Calculated properties

gaseous V(OH)2⁻, triplet, anion of: dihydroxovanadium
functional: PBE0-D3(BJ)//ωB97X-D3(BJ)
remark: the singlet is spin-contaminated, so the true gap is probably about twice this; a ground state's spin is unsure
electronic energy of the singlet relative to the triplet: 0.46 eV

HfO2 (space group Pca21), interstitial Cr
functional: DFT-HSE06
remark: a lower state may be missing; a further charge may be stable; a charge may not be stable; the carriers may be the host's own; this method missed its lab check
highest stable charge: 5 e

aqueous-phase reaction between H2O and Ge(GeH3)3(OGeH3) forming GeH3(OH) and Ge(OH)(GeH3)3, 1 M undissociated species in pure water, implicit solvent only
functional: PBE0-D3(BJ)/SMD//B3LYP-D4
remark: checked against only a few measurements
Gibbs energy of reaction at 25 °C: -4.1 kJ/mol

clean TiN(100) surface, reaction C6H18NSi2* + H2 → SiMe3(NHSiMe3) + H* at a full inhibitor layer of hexamethyldisilazane (bound by SiMe3(NHSiMe3) → Si2C6H18N* + ½ H2; 1.7 per nm²), A = 1.78 nm², P = 10 Pa
functional: transition-state theory on rev-vdW-DF2//r²SCAN+rVV10
remark: r2SCAN+rVV10 missed its lab check on layers' densities and losses
Arrhenius activation energy of the reaction from the adsorbed state (250 °C): 0.44 eV
log10 of the rate constant of the reaction from the adsorbed state in s⁻¹ (250 °C): 5.2
log10 of the reverse rate constant in s⁻¹ (250 °C): 8.7
Arrhenius activation energy of desorption of the gaseous product (250 °C): 1.20 eV
log10 of the rate constant of desorption of the gaseous product in s⁻¹ (250 °C): 9.1
log10 of the reaction probability per collision (250 °C): -6.5

abstraction reaction ScCl3 + CH3 → ScCl2 + CH3Cl in the gas phase
functional: transition-state theory with Eckart tunneling on r²SCAN-D4//ωB97X-D3(BJ)
remark: not checked against measurements; in ωB97M-V at 300 °C it's limited by the products' separation, so only an upper bound
log10 of the rate constant in cm³ molecule⁻¹ s⁻¹ (100 °C, high-pressure limit): -34.1
log10 of the rate constant in cm³ molecule⁻¹ s⁻¹ (200 °C, high-pressure limit): -28.9
log10 of the rate constant in cm³ molecule⁻¹ s⁻¹ (300 °C, high-pressure limit): -25.6
log10 of the rate constant in cm³ molecule⁻¹ s⁻¹ (400 °C, high-pressure limit): -23.2

t-HfO2:Mg (P42/nmc) with 3.12% Mg on the cation sublattice and 1.56% charge-compensating V_O on the O sublattice, on a (001) polar-phase template at -2% epitaxial strain, in its own energetically favored orientation, one Hf31MgO63 quasirandom configuration
functional: r²SCAN+rVV10
volume per cation site: 32.63 Å³
mean in-plane stress (positive if tensile): -4.4 GPa

Ru (space group P6_3/mmc, hexagonal), step edge parallel to [-12-10] (vicinal tilt toward (0001)) between (10-11) terraces, (30-34) vicinal slab, no reconstruction, step height 1 layer, terrace width 15.6 Å, short first interlayer spacing on the terrace, lowest-energy step-edge termination (PBEsol), minimum coordination number 7 at Ru, evaluated at the Ru site of coordination number 7 within 3.15 Å
functional: DFT-PBEsol
outward displacement from the bulk site (normal to the vicinal surface): -0.15 Å
mean change in its bond lengths from the bulk: -2.9 %
centre of its occupied d states (relative to the Fermi level): -2.63 eV

individual Ru adatom at the Rh(111) B-step with triangular microfacets
functional: DFT-PBEsol
remark: the adatom is metastable, as it's lower once it enters or rearranges the surface; functionals disagree on its spin
distance to the nearest Rh atom (at the step's foot): 2.47 Å
Bader charge (at the step's foot): 0.16 e
magnitude of its Hirshfeld spin moment (at the step's foot): 0.76 μB

clean (111) surface of platinum, one impact of a neutral 6.8 eV Xe atom, incidence angle 30° from the surface normal, impact parameters 1.18 and 1.58 Å to two top-layer Pt atoms, slab at 0 K
functional: r²SCAN molecular dynamics
remark: not checked against measurements; one trajectory, not a mean
number of the slab's bonds left broken: 0.00

a-Ga-Zn-O (cation ratio Ga:Zn = 1:5), Zn atom (bonded to 5 O; 3.81 Å from the defect) at an O vacancy holding one H (charge -1; as H on metal; the missing O was bonded to 4 Zn; nearest metals Zn at 1.4 Å, Zn at 1.6 Å, Zn at 1.8 Å, Zn at 2.2 Å and Zn at 3.6 Å)
functional: DFT-r2SCAN
remark: not checked against measurements; a learned potential made the glass; metals trap two of the electrons, and in HSE06 such forms are almost never as stable as charge +1; without the cell's charged background, about 0.2 eV higher per unit of positive charge; with the core hole its sign may differ
initial-state Zn 1s binding-energy shift (relative to its element's mean in the defect-free film): -0.56 eV
initial-state Zn 1s binding-energy shift (relative to the same atom without the defect): -0.16 eV

surface-bound Al(CH3)3 on aluminum-terminated Al3Ti(110)
functional: RPBE//rev-vdW-DF2
remark: the same calculation in rev-vdW-DF2 missed its lab check; some starts fell apart, so it may be short-lived
adsorption energy (negative if bound): -0.05 eV
formation energy (against Al(s), CH4(g) and H2(g)): 2.06 eV

an O vacancy near the interface of amorphous HfO2 on amorphous Al2O3, 3.0 Å into the amorphous HfO2 from interface 2, at a site bonded to 2 Hf
functional: DFT-HSE06
remark: one site in one model; shallow levels aren't counted; a lower structure may be missing
stable charge with the Fermi level at the VBM of amorphous HfO2: 2 e
stable charge with the Fermi level at the CBM of amorphous HfO2: 0.00 e

an extra Al atom in amorphous Al3O3N, charge +1, mean over cells
functional: PBEsol on r²SCAN geometries
remark: not checked against measurements; a learned potential made the glass; charge or spin leaves the guest in some cells; a lower path may be missing
barrier to migrate 10 Å from its lowest site: 2.89 eV

reaction TaBr5(g) + 2 SiCl4(g) + 13/2 H2(g) → TaSi2(s) + 5 HBr(g) + 8 HCl(g)
functional: ωB97M-V with measured sublimation enthalpies and rev-vdW-DF2's formation energy of the solid
remark: this method missed its lab check
reaction enthalpy at 298 K: 7.73 eV

corundum-type Ga2O3, Sc incorporated on the Ga sublattice
functional: DD-RSH-CAM
remark: this charge state isn't settled
distance from the Sc atom to its nearest neighbour, O (charge +2): 1.94 Å
displacement of the Sc atom from the lattice site (charge +2): 0.23 Å
distance from the Sc atom to its nearest neighbour, O (charge 0): 2.01 Å
displacement of the Sc atom from the lattice site (charge 0): 0.03 Å

interstitial F in amorphous Ga-Zn oxide (Ga:Zn = 5:1), at a site where it rests at charge -1 as a fluoride ion, with F bonded to Ga at 1.96 Å, Zn at 2.04 Å, Fermi level at the conduction band minimum, against ½F2
functional: DD-PBE0
remark: a learned potential made the glass; not checked against measurements; one site in one model
formation energy (charge -1): -4.30 eV